With ωB97M-V//ωB97X-D3(BJ), we obtain for the gas-phase dissociation Cu(acac)(NMe3)⁺ → Cu(acac)⁺ + NMe3 (acac: acetylacetonato) (remark: not checked against measurements; the double hybrid and the other functionals disagree) a dissociation energy at 0 K of 2.65 eV. Calculations on the aqueous equilibrium [Pb(C2H5O7P2)(H2O)3]⁻ ⇌ [Pb(C2H4O7P2)(H2O)]²⁻ + 2 H2O + H⁺ (ligand, in any protonation state: 1-hydroxyethane-1,1-diphosphonate) with PBE0-D3(BJ)/SMD//B3LYP-D4 with 12 explicit outer waters (remark: the same calculation in ωB97M-V/SMD missed its lab check; the method's mean absolute error on like measurements is 2.2 log units) yield an ionisation constant pKa at 25 °C of 2.7. Calculations on the aqueous conversion of [Hf(C6H8N3O2)(OH)3(H2O)] (capped octahedral, singlet, ligand bound by 1 amine N, 1 carboxyl O and 1 ring N, protonated at ring N) to [Hf(C6H8N3O2)(OH)3] (octahedral, singlet, ligand bound by 1 amine N, 1 carboxyl O and 1 ring N, protonated at ring N) (balanced by liquid water; ligand, in any protonation state: L-histidinate) with ωB97M-V/SMD//B3LYP-D4 with 12 explicit outer waters and a learned potential's vibrations (remark: not checked against measurements; unsure by about 10 kJ/mol) yield a standard ΔG at 25 °C of 13.0 kJ mol⁻¹. With HSE06 on r2SCAN+rVV10 geometries, we obtain for a free-standing (010) film of 6 cation layers cut from polar orthorhombic (Pca21) ZrO2 (polar axis c, with 2 NH3 taken up on each face per 27 Å² cell) (remark: not checked against measurements) a surface formation energy (mean of both faces, relative to the crystal and free NH3 at 0 K) of 0.6 J/m^2 and a relative energy (references: bulk monoclinic P21/c and free NH3, 0 K) of 222.5 meV per cation. Calculations on a freestanding (110) thin film (t = 1.17 nm) of niobium (Nb) (Im-3m) (5 atomic layers, with 6.4 F atoms/nm² adsorbed in an ordered layer on the top face) with r²SCAN yield a vertical distance of fluorine above the slab's uppermost atom of 1.38 Å and a shortest F–Nb adsorbate–substrate distance of 2.21 Å. Calculations on the indium–zinc complex (In_Ga–Zn_Ga) in β-gallium oxide (charge 0, spin 1/2, on the Ga site with 4 O at a mean 1.84 Å and the Ga site with 6 O at a mean 2.00 Å, about Cs symmetry, nucleus: Zn with 4 O at 1.88 to 2.02 Å, part of the defect, 2.02 Å from the atom with the most spin) with DD-PBE0 on HSE06 geometries yield a quadrupole coupling constant of ⁶⁷Zn of 28.7 MHz and an integrated spin magnetization in the atom's Voronoi volume of 0.015 electrons. Calculations on the elementary step *SiF3N(CH3)2 → *SiF2N(CH3)2 + *F on the Si/Ti-terminated (131) facet of TiSi2 (C54 structure, a < b < c) with harmonic transition-state theory on RPBE//rev-vdW-DF2 (remark: DFT didn't follow the whole path) yield a log10(kf/s⁻¹) at 200 °C of 8.1, a log10(kf/s⁻¹) at 300 °C of 8.8, a log10(kf/s⁻¹) at 400 °C of 9.3, a log₁₀(k_−1/s⁻¹), reverse step, per site with θ = 1 for each reacting adsorbate, T = 300 °C of -2.8 and a log10 of the reaction probability per gas-surface collision at 300 °C of -9.0. With r2SCAN+rVV10, we obtain for the removal of one surface atom as TiF4(g) on HF/fluorinated anatase TiO2(001) at 3.1 HF per nm², with 4.7 terminal F per nm² (1.28 nm² cell) (remark: not checked against measurements; a rebuilt layer, which a real surface needn't reach; an upper bound) a removal energy at the easiest site found, with any ligands taken from the surface of 3.47 eV. With LC-ωPBE-D3(BJ)/SMD//B3LYP-D4, we obtain for the aqueous cleavage of the Si-H bond of SiH2(SiH3)-H (a cluster model of silicon) by water (helped by NH3) (3 further explicit waters, etchant at 1 mol/L, associative path) (remark: this method missed its lab check; the change with temperature is unreliable) a log10 of the Eyring rate constant per bond (s⁻¹) at 80 °C and 1 M etchant of -1.8. Calculations on an F atom (bonded to Xe) of intact adsorbed XeF2 on hydroxylated (001) surface of monoclinic HfO2 with 7.6 bridging OH groups per nm² (coverage 0.95 per nm²) with PBEsol ΔSCF on r2SCAN+rVV10 geometries (remark: not checked against measurements; at best metastable, as a reacted form is lower; less sure, as electrons probably drifted into a level that the hole pulls down) yield a F 1s core-electron binding energy shift (ΔCEBE) relative to F bound to Xe in an isolated XeF2 molecule of -1.28 eV. Calculations on the reaction O-GaMe2* + glycol → O-GaMe(OCH2CH2OH)* + CH4 (co-reactant's ligand exchange; following O-H* + GaMe3 → O-GaMe2* + CH4; the grafted Ga is bonded to one O and one OH of the surface) on (101) face of α-cristobalite (SiO2) bearing 4.9 single silanols (≡Si–OH) per square nanometre (1.63 nm² cell) with HSE06-D3(BJ)//r2SCAN+rVV10 (remark: not checked against measurements) yield a reaction energy after byproduct desorption, relative to the separated reactants of -0.78 eV, a reaction energy ΔE at the best site sampled, with reactants and products at infinite separation of -1.47 eV, a reaction energy from isolated reactants to adsorbed products (before desorption) of -1.00 eV and a desorption energy of the gas-phase product of 0.22 eV. With rev-vdW-DF2, we obtain for Hf(N(CH3)2)(NH2)* → Hf(NH2)* + N(CH3)2* on HfN(100) (mixed Hf/N termination) (remark: this method puts whole depositions too far uphill) a reaction energy with each species adsorbed separately of 1.31 eV. With a mean-field microkinetic model on rev-vdW-DF2 (worse than guessing on published processes), we obtain for thermal ALD of Ni on Ni(111) from Ni(iPr-dad)2, then N2O (doses: 10 Pa for 2 s then 100 Pa for 10 s, with 5 s purges, iPr-dad: 1,4-diisopropyl-1,4-diazabutadiene) (remark: this model missed its lab check; may miss an oxide, with no Hubbard U; the model has no sink for the precursor's carbon, so any that stays limits growth; no sign that the precursor is stable; rests on which adsorbates are assumed to crowd each other; the precursor may go on decomposing, so the real window may end far lower; the film may be impure) a maximum ALD window temperature in a 50–400 °C scan of 400 °C. With PBEsol + harmonic transition-state theory on rescaled r2SCAN geometries and vibrations, we obtain for diffusion of interstitial iodine in tungsten (W) (Pm-3n) (remark: not checked against measurements; the small cell strains the interstitial, raising its energy; the small cell strains the saddle, raising its energy; most of the impurity would be trapped at vacancies, so a measured diffusivity would be lower) a log₁₀ D (D in m²/s) at 100 °C of -18.1, a log₁₀ D (D in m²/s) at 400 °C of -13.1, a log₁₀ D (D in m²/s) at 800 °C of -10.9, an Arrhenius activation energy Ea of diffusion at 400 °C of 0.81 eV and a log₁₀[D₀/(m² s⁻¹)] at 400 °C of -7.1. With transition-state theory with Eckart tunneling on ωB97M-V//ωB97X-D3(BJ), we obtain for the gas-phase protolysis Mo(CH2CHCH2)Cp(CO)2 + HN(CH3)2 → Mo(N(CH3)2)Cp(CO)2 + CH3CHCH2 (remark: this method missed its lab check on rates) a log10 of the per-collision reaction probability at 100 °C in the high-pressure limit of -21.4, a log10 of the per-collision reaction probability at 200 °C in the high-pressure limit of -18.2, a log10 of the per-collision reaction probability at 300 °C in the high-pressure limit of -16.0 and a log10 of the per-collision reaction probability at 400 °C in the high-pressure limit of -14.5. Calculations on an S atom (bonded to H and C, and to Si of the surface) of intact adsorbed EtSH on clean Si(111) 2×2, adatom/rest-atom reconstructed (coverage 0.65 per nm²) with r2SCAN+rVV10 (remark: the real surface's full reconstruction is left out; at best metastable, as a reacted form is lower) yield a r(S-H) of 1.35 Å, a r(S-C) of 1.84 Å, a S–Si bond length to the surface of 2.49 Å and a height along the surface normal, measured from the adsorbate-free slab's topmost heavy atom of 2.5 Å. With r2SCAN on r2SCAN+rVV10 geometries, we obtain for a C atom (bonded to 2 H, N and C, and to Mo of the surface) of intact adsorbed Hf(NEt2)4 on pristine Mo(110) (coverage 0.65 per nm²) a Q_Bader of C (ground state) of 0.25 e, a Bader charge on core-ionised C, counting the hole's positive charge of -0.77 e and an extra electrons in the adsorbate's Bader volumes with the core hole relative to the ground state (overestimate of charge transfer) of 0.60. Calculations on bond scission in SiH3N(CH3)2* to give N(CH3)2* and SiH3* on Si-terminated Mo3Si(110) with a pre-existing Mo adlayer of 17.7 atoms per nm² (1.35 nm² cell) with harmonic transition-state theory on rev-vdW-DF2 (remark: this method missed its lab check on clean surfaces' barriers; may be too fast, as any rise to the separated fragments isn't counted; further bonds break past the saddle) yield a log10 of the reaction probability per gas-surface collision at 300 °C of 0.0. With r2SCAN+rVV10, we obtain for the etch step (*C)2Si(OH)2 + H2O(g) → (*C)Si(OH)3 + *CH (H2O breaking the Si-C back bond; once the site has reacted with 1 H2O) on H/4H-SiC(0001) at a coverage of one H on every surface Si site (0.98 nm² cell) (remark: on the hexagonally stacked one of this polytype's two terraces) a ΔZPE‡ (relative to the adsorbed state) of -0.01 eV, a zero-point vibrational energy (ZPVE) contribution to the transition state energy relative to isolated reactants of 0.07 eV, a ΔE_ZPE of adsorption into the pre-reaction state of 0.08 eV and a zero-point energy correction to the reaction energy relative to the separated reactants of 0.09 eV. With r2SCAN ΔSCF, we obtain for Cl on Te's site next to Na on Cd's site in zinc-blende CdTe (F-43m) (charge 0, atom: Te with 3 Cd at 2.79 to 2.81 Å and 1 Na at 3.04 Å, 3.0 Å from the defect) (remark: such values missed their lab check, which had only other elements) an EB(Te 3d) − EB(Te 3d, perfect crystal) of -0.37 eV, a Te 3d BE shift due to initial-state effects, relative to the perfect lattice of -0.45 eV and a ΔEB(Te 3d) due to final-state effects (vs. the pristine host) of 0.08 eV. With DLPNO-CCSD(T)/CBS//B3LYP-D4 plus ωB97M-V/SMD solvation, we obtain for Si-Si bond cleavage in SiH2(SiH3)-SiH3 (a cluster model of silicon) by OH⁻ in aqueous solution (2 further explicit waters, etchant at 1 mol/L, associative path) (remark: this method missed its lab check; the change with temperature is unreliable) a log10 of the Eyring rate constant per bond (s⁻¹) at 80 °C and 1 M etchant of 5.2. With r2SCAN+rVV10, we obtain for HfO2:Gd (Pca2₁, 6.25% cation-site substitution, 1.56% of O sites vacant for charge balance) (clamped to the polar phase's (111) plane at +1% biaxial strain, in its own lowest orientation, one quasi-random Hf30Gd2O63 cell) an average AIM (Bader) charge of Gd of 2.20 e, an average AIM (Bader) charge of Hf of 2.73 e and an average AIM (Bader) charge of O of -1.37 e. With optB88-vdW//rev-vdW-DF2, we obtain for SiH3SiH2SiH2 adsorbed on Si-terminated TaSi2(10-12) precovered with 6.5 I per nm² (1.53 nm² cell) (remark: the same calculation in rev-vdW-DF2 missed its lab check on clean surfaces; an adsorbed state may be short-lived; the search may have missed a lower arrangement of the layer) an E_form using SiH4 gas and H2 gas as references of 0.71 eV and a change in adsorption energy relative to the clean surface (positive = weaker binding) of 2.05 eV. Calculations on one impact of a neutral 50 eV Ar atom on reconstructed β-Si3N4(0001) without any termination (incident at 55° from the normal, on a line that passes 0.82 Å from N 0.5 Å below the top and 1.53 Å from Si 1.9 Å below the top, slab at 0 K) with r2SCAN molecular dynamics (remark: not checked against measurements; one trajectory, not a mean) yield a final kinetic energy of the scattered Ar atom of 4.29 eV, a reflected Ar energy as a percentage of its incident energy of 8.6 %, an Ar reflection angle (from the surface normal) of 15 ° and a deflection angle of the reflected Ar from its incoming direction of 114 °. Calculations on an O atom (bonded to 2 In and 1 Ga; 2.77 Å from the defect) at interstitial H (charge -1; as H on metal; nearest metals Ga at 1.6 Å, Ga at 1.9 Å, Zn at 3.1 Å, In at 3.1 Å and Ga at 3.4 Å) in amorphous multicomponent oxide with In, Ga and Zn cations in a mole ratio of 2:1:2 with HSE06 on r2SCAN geometries (remark: such values missed their lab check; a learned potential made the glass; usually not the lowest form at this charge; includes a lasting rearrangement of the glass) yield a ¹⁷O QCC (C_Q) of 6.59 MHz. Calculations on a tungsten interstitial defect in α-alumina (R-3c) (net spin 2 μB at charge +2 and 1 μB at charge +1) with HISS (remark: such values missed their lab check) yield a vertical emission energy for radiative electron capture at charge state +2 of 2.06 eV, a vertical absorption energy for exciting an electron from the defect at charge +1 to the conduction band of 4.37 eV, a vertical emission energy for radiative hole capture at charge state +1 of 5.08 eV and a vertical optical transition energy for hole ionization at q = +2 of 7.39 eV. Calculations on the gas-phase protolysis Rh(acac)(cod) + H2O2 → Rh(OOH)(cod) + Hacac (Hacac: acetylacetone (enol), acac: acetylacetonate, cod: 1,5-cyclooctadiene) with collision-limit rate theory on ωB97M-V//ωB97X-D3(BJ) (remark: this method missed its lab check on rates; no saddle was found, and the real rate may be far lower; a second search found a slower path, over a saddle) yield a common logarithm of an upper bound on the second-order rate coefficient in cm³ molecule⁻¹ s⁻¹ at 100 °C in the infinite-pressure limit of -21.9, a common logarithm of an upper bound on the second-order rate coefficient in cm³ molecule⁻¹ s⁻¹ at 200 °C in the infinite-pressure limit of -18.9, a common logarithm of an upper bound on the second-order rate coefficient in cm³ molecule⁻¹ s⁻¹ at 300 °C in the infinite-pressure limit of -16.9 and a common logarithm of an upper bound on the second-order rate coefficient in cm³ molecule⁻¹ s⁻¹ at 400 °C in the infinite-pressure limit of -15.5. Calculations on C on Si's site near the interface of nitrided SiO2 on the polar faces of 4H-SiC (3.9 Å into the 4H-SiC from interface 2, the C face, (000-1), of 4H-SiC against nitrided SiO2, at a site bonded to 4 C) with HSE06 (remark: one site in one model) yield a total spin magnetisation in charge state -1 of 1 μB, a shortest bond length of the C atom, to C, charge state -1 of 1.575 Å, an intrinsic atomic orbital (IAO) partial charge of C in charge state -1 of -0.03 e and a max. Hirshfeld spin per atom (C, q = -1) of 0.39 μB. With r2SCAN ΔSCF on r2SCAN+rVV10 geometries, we obtain for a C atom (in C8H13Pt; bonded to H, 2 C and Pt; one of 4 alike) of reacted Pt(MeCp)Me3 (split into C8H13Pt (on Ge) and CH3 (on Ge)) on bare Ge(100), with buckled dimers (p(2×2)) (coverage 0.78 per nm²) (remark: not checked against measurements; other products may be lower) a core-level C 1s binding-energy shift (relative to C bonded to H, 2 C and Pt in gaseous Pt(MeCp)Me3, a mean over 4 such atoms) of -0.73 eV, an initial-state part of the C 1s shift (relative to C bonded to H, 2 C and Pt in gaseous Pt(MeCp)Me3, a mean over 4 such atoms) of 0.89 eV and a final-state (screening) part of the C 1s shift (relative to C bonded to H, 2 C and Pt in gaseous Pt(MeCp)Me3, a mean over 4 such atoms) of -1.62 eV. With r2SCAN ΔSCF, we obtain for Mg on In's site next to Mo on In's site in bixbyite In2O3 (Ia-3) (charge +2, on the In site with 6 O at 2.18 Å and the In site with 6 O at 2.13 to 2.23 Å, atom: Mo with 6 O at 1.82 to 2.16 Å, part of the defect) (remark: such values missed their lab check, which had only other elements) an initial-state component of the Mo 3d XPS chemical shift, referenced to molybdenum substituting for indium in the +3 charge state of -0.38 eV. With r2SCAN on HSE06 geometries, we obtain for the boron–indium complex (B_Ga–In_Ga) in alpha-gallium nitride (charge +1, spin 1/2, about C1 symmetry, nucleus: N with 4 Ga at 1.95 Å, 2.97 Å from the atom with the most spin) a ¹⁴N quadrupole coupling constant e²qQ/h of 0.27 MHz and an integrated spin magnetization in the atom's Voronoi volume of 0.051 electrons. Calculations on one Ne atom in amorphous Y2Si2O7 (at one cell's bottleneck, in a ring of 3 Y, 1 Si and 4 O atoms, centred 1.74 Å from the nearest atom of the undisturbed glass, closest contact Ne to O 2.27 Å) with PBE0-D3(BJ) on r2SCAN+rVV10 geometries (remark: not checked against measurements; a learned potential made the glass; bonds of the glass change) yield a permeation barrier (highest point on the lowest-barrier path through the glass, relative to the free gas) of 1.61 eV and a percolation barrier for diffusion through the glass, measured from the deepest site of 1.47 eV.